| compound | symmetry | case | method | remark | result | measured |
|---|---|---|---|---|---|---|
| Cl₆LuY | C2, no. 5 | 2D form, 2-layer-thick film | r2SCAN+D3(BJ)-ATM | - | valence band maximum below the vacuum level 8.60 eV | - |
| chalcopyrite ZnGeP2 | I-42d | neutral P vacancy, 32-atom cell | DFT-PBEsol | doubtful: the moment doesn't fit the electron count, so bands are partly filled on this k-mesh | net magnetic moment of the simulation cell (spin only) 0.566 μ_B; largest on-site spin moment 0.061 μ_B | - |
| FLi₂MnO₂ (010) | Cc, no. 9 | 13.1 Å thin film | MS2 | - | largest on-site spin moment 3.653 μ_B | - |
| CHf₄N₅Nb₂ | P3̄m1, no. 164 | - | MACE-MPA-0 (machine-learned potential) | - | E_form -1.42 eV per atom | - |
| rhombohedral bismuth (101̄1) | R3̄m, no. 166 | 15.1 Å thin film | RPBE | doubtful: it includes the strain energy of another functional's geometry | γ_surf 0.18 J m-2 | Bi (phase not stated): mean surface energy 0.501 J/m² (509 to 518 K) |
| CdHfO₃ (cadmium hafnate) | R3c, no. 161 | - | DFT-PBEsol | - | calculated bandgap energy 2.46 eV | - |
| BInP₂ (112̄0) | R3m, no. 160 | 3.7 Å thin film | DFT-PBE | - | electron affinity χ 4.19 eV | - |
| ordered Sn₀.₁₂₅Si₀.₈₇₅ | Amm2, no. 38 | aluminum incorporated on the tin sublattice, 1 out of 4 | DFT-PBEsol | - | substitution energy 0.23 eV | - |